r²SCAN run on RuCu in No. 221 finished: formation energy = 0.4 eV per atom
MACE-MPA-0 (machine-learned potential) run on Ge2Si2C in No. 44, under 12 GPa pressure (remark: doubtful: it relaxed to a cell whose proportions differ from the given one's by over 8%) finished: V/N = 15 Å³ per atom
r²SCAN run on Mg3CuO4 in No. 65 finished: computed Eg = 0.0 eV
MACE-MPA-0 (machine-learned potential) run on CuNi5Al2 in No. 139 finished: V/N = 11 Å³ per atom
SevenNet-l3i5 (machine-learned potential) run on Ta12RhAuSb2 in No. 25, biaxially strained by +1.6% in the (001) plane finished: strain energy = 9.148 meV/atom, average in-plane stress (tensile positive) = 4.969 GPa
GGA-PBEsol run on Pt3AgCu4 in No. 10 finished: V/N = 14 Å³ per atom
GGA-PBEsol run on KLiMnO2 in No. 12, ferromagnetic (010) sheets with alternating magnetization finished: ρ_calc = 3.326 g/cm³, average nearest-neighbour interatomic distance = 2.153 Å
rVV10 run on α-PbO in P4/nmm, +2% uniaxial strain along [100] finished: computed Eg = 1.2 eV; vs experiment: unstrained PbO (α, P4/nmm): band gap 1.96 eV (direct)